Q: What does DFT (r2SCAN) give for Na4RuPtSb4 [C2/m] (+2.25% uniaxial strain along [010], other dimensions held)?
A: The mean distance to the nearest neighbour is 2.843 Å and the shortest distance from Ru to its first shell of neighbours is 2.646 Å.